Computed values

TaSnS2Se2, sheet; revPBE; N(E) within ~0.2 eV of E_F: 0.399 states/eV per atom
Fe7Mn [Cmmm]; DFT (PBE); N(E) within ~0.2 eV of E_F: 1.012 states/eV per atom; spin polarization near the Fermi level: 45.85 %; largest atomic spin magnetic moment: 2.228 Bohr magnetons
hexagonal Ti3Co3GeSi2 [P-62m]; LDA (VWN); N(E) within ~0.2 eV of E_F: 0.753 states/eV per atom
orthorhombic IrGe [Pnma], under biaxial strain of +1% in the (001) plane, other dimensions fixed; DFT (r2SCAN); N(E) within ~0.2 eV of E_F: 0.508 states/eV per atom; strain energy: 3.958 meV atom⁻¹; average in-plane stress (tensile positive): 4.269 GPa
CsCl-type AuLi [Pm-3m]; DFT (PBE); N(E) within ~0.2 eV of E_F: 0.236 states/eV per atom; average v_F: 9.141 10⁵ m/s
tetragonal WCoAl2 [P4/mmm]; SCAN; N(E) within ~0.2 eV of E_F: 0.474 states/eV per atom; average v_F: 4.663 10⁵ m/s
hexagonal cobalt(II) selenide [P63/mmc], uniaxial strain ∥ [0001]: -3.6%; DFT (r2SCAN); N(E) within ~0.2 eV of E_F: 0.831 states/eV per atom; strain energy: 7.420 meV atom⁻¹; uniaxial normal stress (compression negative): -4.864 GPa
cubic Ni3Pd [Fm-3m], P = 8 GPa; DFT (r2SCAN); N(E) within ~0.2 eV of E_F: 0.990 states/eV per atom; average v_F: 3.555 10⁵ m/s; spin polarization near the Fermi level: -73.43 %; largest atomic spin magnetic moment: 0.769 Bohr magnetons